When the etch reaction CaF2(s) + CO(g) → CaF2(CO)(g) of bulk solid phase of CaF$_{2}$ (space group Fm-3m) is calculated with HSE06-D3(BJ)//r2SCAN+rVV10 (remark: only r2SCAN+rVV10 has a lab check's verdict), the ΔE$_{overall}$ per atom removed is 4.23 eV.

We ran DFT (r2SCAN) on an O atom (bonded to 1 Ga and 3 Zn; 3.98 Å from the defect) at interstitial H (charge -1; as a hydroxyl; nearest metals Zn at 2.5 Å, Zn at 2.6 Å, Zn at 3.0 Å, Ga at 3.0 Å and Zn at 3.2 Å) in amorphous Ga-Zn-O with Ga:Zn = 1:1 (remark: such values missed their lab check; a learned potential made the glass; metals trap two of the electrons) and found that its oxygen-17 quadrupolar coupling C_Q is 2.33 MHz and its quadrupolar asymmetry parameter η$_{Q}$ is 0.52.

We ran r2SCAN+rVV10 on the reaction Si-Si + H2S → Si-SH + H-Si of one molecule with one Si-Si bond in amorphous hydrogenated silicon with 10 at.% hydrogen content (simulated as H$_{12}$Si$_{108}$) (at one 2.45 Å bond picked for a low product, with the attacked Si bonded to 1 H and 3 Si, and the leaving Si to 4 Si at angles of 109°, 119° and 122° to the bond) (remark: a learned potential made the glass; some cells of the glass have a lower form) and found that its ZPE correction to the energy of the unreacted molecule next to the bond (relative to the free gas and bare glass) is 0.04 eV.

We ran hybrid DFT (HSE06) on Zr on the Sn site in rutile stannic oxide (space group P4$_{2}$/mnm, tetragonal) (lowest-energy structure taken separately for each charge) (remark: not checked against measurements) and found that its change in defect formation energy at -1.5% volumetric strain under hydrostatic deformation, charge state 0 is 50 meV, its change in defect formation energy at +1.5% volumetric strain under hydrostatic deformation, charge state 0 is -47 meV, its strain-induced shift in formation energy under -2% in-plane biaxial strain on (001), charge state q = 0 is 75 meV, its strain-induced shift in formation energy under +2% in-plane biaxial strain on (001), charge state q = 0 is -56 meV, its ΔE$_{f}$ (q = 0) at -1% strain under uniaxial stress along [100] is 7 meV and its ΔE$_{f}$ (q = 0) at +1% strain under uniaxial stress along [100] is -7 meV.